DFT results

Au<sub>4</sub>Ca<sub>2</sub>Ga<sub>3</sub> (Cmce, #64) by r²SCAN -> volume 19.7 Å³ per atom
LaCo4B (P6/mmm) by r²SCAN -> largest atomic moment 1.93 μB, magnetisation 0.64 T, size of the spin polarisation at Fermi level 42 % [experiment: saturation moment per atom 0.533 μB (CeCo4B type)]
B<sub>6</sub>BaRh<sub>12</sub> (R-3m, #166) by PBEsol+DMFT at 600 K with a fixed double counting -> magnetic ions' share of the states at the poorer edge of the gap by DMFT, taken as 0 if there is no gap or a wide band sets it 0.00 %
SrYIn (Pnma) by r²SCAN -> shear modulus 20 GPa, Young's modulus 50 GPa
Cs2CoO3 (Cmce) by r²SCAN -> largest atomic moment 2.77 μB, magnetisation 0.00 T, lead of parallel spins over the best other order -297 meV per magnetic atom
SrMn4O8 (C2/m) by HSE06 -> largest atomic moment 3.29 μB, magnetisation 0.00 T, lead of parallel spins over the best other order -5 meV per magnetic atom
CdHg<sub>2</sub>S<sub>3</sub> (100) surface (Cmc2<sub>1</sub>, #36) by r²SCAN+rVV10 -> surface energy 0.32 J/m²
Ag2CuNbTe4 (P-42m) by r²SCAN+rVV10 -> volume 29.6 Å³ per atom
CrTe<sub>4</sub>Ti (C2/m, #12) by r²SCAN -> computed band gap 0.00 eV
C<sub>2</sub>Sc<sub>2</sub>W (C2/c, #15) by r²SCAN -> computed band gap 0.00 eV
MnO<sub>6</sub>Sm<sub>2</sub>Ti (P2<sub>1</sub>/c, #14) by r²SCAN+U -> density 6.82 g/cm³, energy above competing phases -10 meV/atom
CoIn4 (Im-3m) by r²SCAN -> bulk modulus 62 GPa